Simulation summary

According to HSE06-D3//r2SCAN+rVV10, hexafluoroacetylacetone (enol) adsorbed on hydroxylated anatase TiO2(001), with 4.7 terminal OH per nm² (coverage 0.78 per nm², intact) (remark: not checked against measurements; the real surface's reconstruction is left out) has an E<sub>ads</sub> (negative for stable adsorption) of -0.85 eV.
At the optB88-vdW//rev-vdW-DF2 level, adsorbed CoF<sub>2</sub> on Co(0001) (remark: the same calculation in rev-vdW-DF2 missed its lab check) shows an adsorption energy (negative values indicate binding) of -2.76 eV and a formation energy relative to Co(s), HF(g) and H<sub>2</sub>(g) of -0.52 eV.
At the r2SCAN+rVV10 level, SiMe3(NMe2) adsorbed on bare Ta(110) (coverage 0.81 per nm², intact) (remark: this method missed its lab check) shows an E<sub>ads</sub> (negative for stable adsorption) of -1.22 eV.
At the rev-vdW-DF2//r2SCAN+rVV10 level, an atomic F adsorbate on Ge(111) capped with one H per top Ge atom (coverage 0.80 per nm²) (remark: not checked against measurements; a self-trapped state could be lower; the gap nearly closes, so it's sensitive to the cell and method; at best metastable, as a reacted form is lower in r2SCAN+rVV10) shows an E<sub>ads</sub> (negative for stable adsorption) of -3.28 eV and an adsorption energy with respect to 1/2 F<sub>2</sub>(g) of -2.10 eV.
According to optB88-vdW//rev-vdW-DF2, adsorbed CO<sub>2</sub> on Rh(211) (remark: the same calculation in rev-vdW-DF2 missed its lab check) has an adsorption energy (negative values indicate binding) of -0.61 eV and a ΔE<sub>f</sub> (vs. H<sub>2</sub>O(g), CH<sub>4</sub>(g), H<sub>2</sub>(g)) of 1.26 eV.
According to ωB97M-V//r2SCAN+rVV10, GeH4 adsorbed on Si(111), with one H on each top Si atom (coverage 0.87 per nm², intact) (remark: not checked against measurements) has an E<sub>ads</sub> (negative for stable adsorption) of -0.18 eV.
At the r2SCAN+rVV10//rev-vdW-DF2 level, SiH<sub>3</sub>CH<sub>3</sub> on the Si-terminated IrSi(011) surface (axes b < a < c) (remark: the same calculation in rev-vdW-DF2 missed its lab check) shows an adsorption energy (negative values indicate binding) of -0.49 eV and a ΔE<sub>f</sub> (vs. CH<sub>4</sub>(g), SiH<sub>4</sub>(g), H<sub>2</sub>(g)) of -0.23 eV.
According to rev-vdW-DF2, SiPh(OMe)3 adsorbed on bare W(110) (coverage 0.67 per nm², intact) (remark: the same calculation in r2SCAN+rVV10 missed its lab check) has an E<sub>ads</sub> (negative for stable adsorption) of -4.12 eV.
At the RPA+rSE@PBEsol//r2SCAN+rVV10 level, MeOH adsorbed on α-quartz SiO2(0001) with 9.7 geminal silanols per nm² (coverage 0.70 per nm², intact) (remark: the same calculation in CCSD(T)-corrected RPA+rSE missed its lab check) shows an E<sub>ads</sub> (negative for stable adsorption) of -0.59 eV.
According to optB88-vdW//rev-vdW-DF2, c-CH<sub>2</sub>CH<sub>2</sub>CH<sub>2</sub>CH<sub>2</sub>CH<sub>2</sub>CH<sub>2</sub>/Ru(10-11) (remark: the same calculation in rev-vdW-DF2 missed its lab check) has an adsorption energy (negative values indicate binding) of -0.83 eV and a formation energy (reference species: CH<sub>4</sub>(g), H<sub>2</sub>(g)) of 3.00 eV.
At the r2SCAN+rVV10//rev-vdW-DF2 level, SiI<sub>2</sub> on the Co/Si-terminated (100) surface of CoSi (remark: the same calculation in rev-vdW-DF2 missed its lab check; some starts fell apart, so it may be short-lived; the slab's lower magnetic state isn't used) shows an adsorption energy (negative values indicate binding) of -4.02 eV and a ΔE<sub>f</sub> (vs. HI(g), SiH<sub>4</sub>(g), H<sub>2</sub>(g)) of -3.83 eV.
According to r2SCAN+rVV10, Ti(OiPr)4 adsorbed on bare AlN(10-10) (coverage 0.59 per nm², intact) (remark: not checked against measurements) has an E<sub>ads</sub> (negative for stable adsorption) of -5.54 eV.
At the HSE06-D3//r2SCAN+rVV10 level, CF<sub>4</sub> adsorbate on a hydroxylated α-Al<sub>2</sub>O<sub>3</sub>(0001) surface with a bridging OH coverage of 15.3 per nm² (coverage 0.73 per nm², intact) (remark: not checked against measurements) shows an E<sub>ads</sub> (negative for stable adsorption) of -0.20 eV.
According to HSE06-D3//r2SCAN+rVV10, SiCl4 adsorbed on GaAs(110), with one OH on each top Ga and one H on each top As (coverage 0.74 per nm², intact) (remark: not checked against measurements; the surface is metastable, as it has a lower form; at best metastable, as a reacted form is lower in r2SCAN+rVV10) has an E<sub>ads</sub> (negative for stable adsorption) of -0.71 eV.
At the HSE06-D3//r2SCAN+rVV10 level, O<sub>2</sub> on pristine rutile-type SnO<sub>2</sub>(110) (coverage 0.78 per nm², intact) (remark: not checked against measurements; depends on the slab's thickness) shows an E<sub>ads</sub> (negative for stable adsorption) of -0.23 eV.
According to RPA@PBEsol//r2SCAN+rVV10, SiH<sub>4</sub> on amorphous HfO<sub>2</sub> with 6.7 OH/nm² (coverage 0.84 per nm², intact) (remark: not checked against measurements; one small patch, and a learned potential made the glass) has an E<sub>ads</sub> (negative for stable adsorption) of -0.26 eV.
At the vdW-DF2 level, tris(N,N'-diisopropylformamidinato)indium adsorbed on bare Cu(111) (coverage 0.67 per nm², intact) (remark: the same calculation in r2SCAN+rVV10 missed its lab check) shows an E<sub>ads</sub> (negative for stable adsorption) of -0.93 eV.
At the RPBE-D3//r2SCAN+rVV10 level, Pt(MeCp)Me3 adsorbed on 4H-SiC(0001), with one OH on each top Si atom (coverage 1.02 per nm², intact) (remark: not checked against measurements; an idealized termination) shows an E<sub>ads</sub> (negative for stable adsorption) of -0.61 eV.
According to r2SCAN+rVV10//rev-vdW-DF2, CuI adsorbed on Al-terminated θ-CuAl2(001) precovered with 10.9 Al per nm² (1.46 nm² cell) (remark: the same calculation in rev-vdW-DF2 missed its lab check on clean surfaces; an adsorbed state may be short-lived; it may split as it lands) has an adsorption energy (negative values indicate binding) of -4.13 eV and a shift in adsorption energy vs. the clean surface (positive if weaker) of -0.62 eV.
According to RPBE-D3//r2SCAN+rVV10, GaMe3 adsorbed on hydroxylated bixbyite In2O3(111), with 3.4 bridging OH per nm² (coverage 0.56 per nm², intact) (remark: not checked against measurements; at best metastable, as a reacted form is lower in r2SCAN+rVV10) has an E<sub>ads</sub> (negative for stable adsorption) of -1.01 eV.
According to RPA@PBEsol//r2SCAN+rVV10, H<sub>2</sub>S adsorbed at the bare (110) facet of In<sub>0.5</sub>Ga<sub>0.5</sub>As (coverage 0.69 per nm², intact) (remark: this method missed its lab check; the alloy is an ordered stand-in) has an E<sub>ads</sub> (negative for stable adsorption) of -0.61 eV.
According to RPA@PBEsol//r2SCAN+rVV10, CO adsorbed on bare monoclinic ZrO2(-111) (coverage 0.75 per nm², intact) (remark: not checked against measurements) has an E<sub>ads</sub> (negative for stable adsorption) of -0.39 eV.
At the optB88-vdW//rev-vdW-DF2 level, MoOCl2 adsorbed on Mo(110) precovered with 6.2 O per nm² (1.12 nm² cell) (remark: the same calculation in rev-vdW-DF2 missed its lab check on clean surfaces; the layer rearranges into a higher form than its reference, and a lower one may exist; an adsorbed state may be short-lived) shows an adsorption energy (negative values indicate binding) of -3.77 eV and a shift in adsorption energy vs. the clean surface (positive if weaker) of 1.27 eV.
According to RPBE-D3//r2SCAN+rVV10, benzotriazole adsorbed on β-Si3N4(0001) with 6.0 NH2 and 6.0 NH per nm² (coverage 0.67 per nm², intact) (remark: not checked against measurements) has an E<sub>ads</sub> (negative for stable adsorption) of -0.80 eV.
According to rev-vdW-DF2, Al(CH<sub>3</sub>CH(CH<sub>2</sub>)CH<sub>3</sub>)2(acac)* on Al–Ni-terminated NiAl(110) (acac: acetylacetonate) (remark: this method missed its lab check) has an adsorption energy (negative values indicate binding) of -1.21 eV and a reaction energy to form it from solid aluminum and gaseous CH<sub>4</sub>, H<sub>2</sub>O and H<sub>2</sub> of 7.33 eV.
At the rev-vdW-DF2 level, NO* on Si-terminated CoSi<sub>2</sub>(111) precovered with 16.1 Si*/nm² (1.12 nm² cell) (remark: this method missed its lab check on clean surfaces) shows an adsorption energy (negative values indicate binding) of -1.15 eV and a shift in adsorption energy vs. the clean surface (positive if weaker) of 0.58 eV.
At the vdW-DF2 level, Hf(OMe)4 adsorbed on TiN(111), with a full layer of O in the places of the next N, and H on one O in three (coverage 1.08 per nm², intact) (remark: not checked against measurements; an idealized termination; counts from the monomer, though the vapour can be largely dimers) shows an E<sub>ads</sub> (negative for stable adsorption) of -1.72 eV.
According to r2SCAN+rVV10, HfCl<sub>4</sub>(ads) on bare α-phase MoO<sub>3</sub>(010) (coverage 0.77 per nm², intact) (remark: not checked against measurements) has an E<sub>ads</sub> (negative for stable adsorption) of -0.62 eV.
According to r2SCAN+rVV10//rev-vdW-DF2, Al(C<sub>2</sub>H<sub>5</sub>)I<sub>2</sub> on the Al-terminated (110) surface of Al<sub>3</sub>Ta (remark: the same calculation in rev-vdW-DF2 missed its lab check) has an adsorption energy (negative values indicate binding) of -2.36 eV and a reaction energy to form it from solid aluminum and gaseous CH<sub>4</sub>, HI and H<sub>2</sub> of -2.82 eV.